crystal & system & functional & remark & tensile surface stress along the 5.13 Å in-plane lattice vector (compression negative) [N/m] & surface stress ⊥ 5.13 Å cell edge (+ tensile, − compressive) [N/m] & shear surface stress along the 5.13 Å cell edge (absolute value) [N/m] \\
\hline
vacuum-separated ZrO2 (001) slab containing 6 cation layers and constructed from the monoclinic structure (space group P21/c) & NH substituted for O on both faces, 1 per face per 27 Å² cell & r2SCAN+rVV10 & not checked against measurements & 2.05 & 4.30 & 4.85 \\